DFT results

(11-20) MgPbS2 surface in R-3m, thickness t = 7.8 Å; PBEsol; EA 3.26 eV
(110) BaScAuTe3 surface in Cmcm, thickness t = 4.2 Å; HSE06 (remark: doubtful: the cells may differ in a second way, such as a distortion that only some of them made, so their differences needn't come from the stated change); EA 3.53 eV
KBr3 in P-1, (110) surface, 10.9 Å film; HSE12; EA 4.23 eV
(100) Pb3SSeTe surface in C2/m, thickness t = 6.5 Å; r2SCAN; EA 4.30 eV
UO2F2 in R-3m, two-dimensional (2D) nanosheet, 1 monolayer; HISS+SOC; EA 5.05 eV
(001) Li2O surface in P42/mnm, thickness t = 18.4 Å; PBEsol; EA 1.78 eV
(100) MgGaAs surface in C2, thickness t = 14.8 Å; HSE12s; EA 4.20 eV
(100) BeZn2SSe2 surface in Imm2, thickness t = 3.8 Å; HLE17; EA 3.64 eV
(11-20) InMnGaF6 surface in P312, thickness t = 5.4 Å; HISS; EA 1.84 eV
(100) InAl2P2As surface in I-4m2, thickness t = 4.0 Å; BEEF-vdW; EA 3.66 eV
(110) SrCaSi surface in F-43m, thickness t = 7.8 Å; MS-PBEl; EA 2.75 eV
(100) Ba2TiSe4 surface in I4/mmm, thickness t = 4.9 Å; r2SCAN+SOC; EA 3.46 eV
LaSbO4 in I41/a, (001) surface, 8.7 Å film; HSE06; EA 3.62 eV
AgSCO3F3 in R-3, two-dimensional (2D) nanosheet, 2 ML; HSE06+D3(BJ); EA 3.36 eV
MgCd4O5 in I4/m, (001) surface, 9.2 Å film; HSE12; EA 3.70 eV
In3GaTe2Se2, two-dimensional (2D) nanosheet; vdW-DF-cx (remark: doubtful); EA 4.58 eV